Computed values

Task: estimate the evGW@r²SCAN result for LiScO2 (R-3m).
Answer: theoretical lowest direct bandgap 6.394 eV

Task: estimate the LDA result for a two-dimensional (2D) nanosheet of zirconium ditelluride.
Answer: theoretical band gap 0.0 eV